DFT results

- HfO₂(1̄11) (monoclinic, clean surface), O atom (in C3H7O; bonded to C, and to Hf of the surface) of the adsorbed product of the step Ti(OiPr)4 → Ti(OiPr)3* + OiPr*, surface coverage 0.76 nm⁻²: PBEsol ΔSCF on r2SCAN+rVV10 geometries (remark: its lab check passed, but had no case like this; the product may have lower forms) O 1s BE (vs. E_vac of the adsorbate-free surface, one-point calibration to experiment) 535.53 eV, O 1s chemical shift referenced to the substrate's own O 1s line -0.12 eV
- non-crystalline In–Ga–Zn oxide with [In]:[Ga]:[Zn] = 3:2:1, In atom (with a share of the trapped electrons; neighbours O at 2.27, 2.29, 2.31 and 2.42 Å; nearest metal Ga at 2.85 Å; 1.67 Å from the defect) at an O vacancy holding one H (charge -1; as H on metal; the missing O was bonded to 1 In, 1 Ga and 1 Zn; nearest metals In at 1.7 Å, Ga at 1.8 Å, Ga at 2.7 Å, Ga at 3.1 Å and In at 3.7 Å): DFT-r2SCAN (remark: such values missed their lab check, which had only other elements; a learned potential made the glass; metals trap two of the electrons, and in HSE06 such forms are almost never as stable as charge +1; includes a lasting rearrangement of the glass) nuclear quadrupole interaction constant C_Q(¹¹⁵In) -237 MHz, electric field gradient asymmetry parameter 0.24
- Zr segregated at the Σ5 (310)[001] symmetric tilt grain boundary in fcc Rh, one impurity atom per 0.91 nm²: DFT-r2SCAN (remark: not checked against measurements) ΔE_seg,FS from substitutional bulk Rh, minimum-energy site on either fracture surface, negative if bound -0.48 eV
- amorphous In-Zn-O with In:Zn = 5:1, O atom (bonded to 3 In and 1 Zn; to 2 In and 1 Zn without the defect; 3.17 Å from the defect) at interstitial H (charge -1; as a hydroxyl; nearest metals Zn at 2.4 Å, Zn at 2.4 Å, Zn at 2.5 Å, In at 2.5 Å and In at 3.1 Å): DFT-r2SCAN (remark: not checked against measurements; a learned potential made the glass; metals trap two of the electrons, and in HSE06 such forms are almost never as stable as charge +1; includes a lasting rearrangement of the glass; without the cell's charged background, about 0.2 eV higher per unit of positive charge; with the core hole its sign may differ) initial-state O 1s binding energy relative to the average for oxygen in the defect-free film -0.24 eV, ΔEB(O 1s, initial state) with respect to the same site in the defect-free cell 0.46 eV
- single chromium atom on the (110) face of aluminum: r2SCAN+rVV10 (remark: this method missed its lab check on metal adatoms; the adatom is metastable, as it's lower once it enters or rearranges the surface) energy of adsorption from the free atom (negative for stable adsorption) -2.908 eV
- H-transfer step from adsorbed CH₃N(CH₃)NH to the Pt(111) surface, CH₃N(CH₃)NH* → CH₃N(CH₂)NH* + H*: r2SCAN+rVV10//rev-vdW-DF2 (remark: not checked against measurements) reaction energy with each species adsorbed separately -0.12 eV
- amorphous In-Ga-O with In:Ga = 2:1, O atom (neighbours In at 2.09 Å (which has 5 O), In at 2.12 Å (5 O), Ga at 2.16 Å (5 O), In at 2.21 Å (5 O); 2.86 Å from the defect) at interstitial H (charge -1; as H on metal; nearest metals In at 2.0 Å, In at 2.0 Å, Ga at 3.0 Å, Ga at 3.2 Å and In at 3.5 Å): r2SCAN ΔSCF (remark: not checked against measurements; a learned potential made the glass; usually not the lowest form at this charge; includes a lasting rearrangement of the glass; without the cell's charged background, about 0.2 eV higher per unit of positive charge) O 1s chemical shift in binding energy, referenced to the average of all O sites in the defect-free film 0.26 eV
- corundum (Al₂O₃), N-for-O substitution paired with a Cl-for-O substitution, most stable geometry for each charge state: DFT-HSE06 (remark: not checked against measurements) formation enthalpy change ΔHf of the defect (q = +2, EF = E_VBM) at -1.5% hydrostatic volumetric strain 350 meV, formation enthalpy change ΔHf of the defect (q = +2, EF = E_VBM) at +1.5% hydrostatic volumetric strain -346 meV, strain-induced shift in formation energy under -2% in-plane biaxial strain on (001), q = +2, EF = E_VBM 920 meV, strain-induced shift in formation energy under +2% in-plane biaxial strain on (001), q = +2, EF = E_VBM -492 meV, strain-induced shift in formation energy for the lowest-energy defect orientation, uniaxial stress along [100], -1% strain, q = +2, EF = E_VBM 129 meV, strain-induced shift in formation energy for the lowest-energy defect orientation, uniaxial stress along [100], +1% strain, q = +2, EF = E_VBM -112 meV
- hydroxylated monoclinic ZrO2(-111), with 4.5 bridging OH per nm², Si atom (bonded to 4 F, and to 2 O of the surface) of intact adsorbed SiF4, coverage 0.75 per nm²: HSE06 ΔSCF on r2SCAN+rVV10 geometries (remark: its lab check passed, but had no case like this; a bond of the surface opens) Si 2p3/2 BE (vs. E_vac of the adsorbate-free surface, one-point calibration to experiment) 108.01 eV
- AlN, Zn-for-Al substitution paired with a Ga-for-Al substitution, charge +1, spin 1, about Cs symmetry, nucleus: Al with 4 N at 1.87 to 1.90 Å, 3.75 Å from the atom with the most spin, mean of 2 alike: PBEsol on HSE06 geometries (remark: the isotropic part lacks core polarization) isotropic ²⁷Al HFCC -8.58 MHz, ²⁷Al anisotropic hyperfine constant b (A∥ = a + 2b) 0.44 MHz
- the reaction Cu(hfac)(vtms)(g) + 2 Al(CH3)3(g) → CuAl2(s) + vtms(g) + 11/16 CF2CCHCCF(g) + 63/16 CH3F(g) + 2 CO(g) + 13/8 CH4(g), hfac: hexafluoroacetylacetonate, vtms: vinyltrimethylsilane, SiC5H12: ωB97M-V with measured sublimation enthalpies and rev-vdW-DF2's formation energy of the solid (remark: this method missed its lab check) enthalpy of reaction at 298 K 4.21 eV
- β-Ga2O3 [C2/m], Be on Ga's site next to Fe on Ga's site, charge +1, at a 4-fold site of Ga and a 6-fold site of Ga, C1 symmetry, local vibrational mode: the highest of 2: HSE06 at r2SCAN's lattice (remark: its lab check passed, but had no case like this) vibrational frequency in the harmonic approximation 932 1/cm
- Ru(acac)2(CO) adsorbed on Al/Ru-terminated RuAl(110), acac: acetylacetonate: rev-vdW-DF2 shortest Ru-Ru bond length at the adsorbate/surface interface 2.43 Å, minimum bond length from adsorbed-species ruthenium to surface aluminum 2.58 Å, minimum bond length from adsorbed-species carbon to surface ruthenium 1.95 Å, minimum bond length from adsorbed-species oxygen to surface aluminum 1.89 Å, minimum bond length from adsorbed-species oxygen to surface ruthenium 2.14 Å, longest carbon-carbon bond length in the adsorbate 1.51 Å
- Al₂O₃/4H-SiC(0001), O atom (bonded to 1 C at 1.44 Å and 1 Al at 1.75 Å with an angle of 138°; 2.4 Å from the defect's centre; 0.5 Å into the amorphous Al2O3 from the interface at the C face (000-1) of 4H-SiC) at an O vacancy (charge -1; spin moment 1 μB; 1.8 Å into the amorphous Al2O3 from the interface at the C face (000-1) of 4H-SiC) in a stack: PBEsol ΔSCF on HSE06 geometries (remark: atoms' shifts narrowly missed their lab check; one small model of the interface) initial-state part of the defect-induced O 1s BE shift (same atom, with vs. without the defect) -0.16 eV, screening part of the defect-induced O 1s core-level shift (same atom, with vs. without the defect) -0.13 eV
- GaN, Cd-for-Ga substitution paired with an As-for-N substitution, charge 0, spin 1/2, about Cs symmetry, nucleus: Ga with 4 N at 1.93 to 1.95 Å, 4.93 Å from the atom with the most spin, mean of 2 alike: DD-PBE0 on HSE06 geometries ⁶⁹Ga quadrupolar coupling constant CQ -5.76 MHz, N↑ − N↓ in the atom's Voronoi cell 0.004 electrons
- an extra C atom in amorphous Ti35Al15N50, mean over cells, no tunneling: RPBE + harmonic transition-state theory on rescaled r2SCAN geometries and vibrations (remark: not checked against measurements; the glass itself settled at a saddle, which makes this unsure; a most stable site has a host atom moved to another place, and a lower one may have been missed; mostly host atoms move at a saddle, so the prefactor is poor; a site's energy may be too low, if the glass itself settled; an unconverged hop may be higher; the glass itself settled at a site, which makes this unsure; for H in metallic glasses such barriers are mostly above the measured ones; a learned potential made the glass; may be off by several orders of magnitude) base-10 logarithm of the diffusivity in m²/s at 25 °C -59.1, base-10 logarithm of the diffusivity in m²/s at 100 °C -48.5, base-10 logarithm of the diffusivity in m²/s at 400 °C -29.9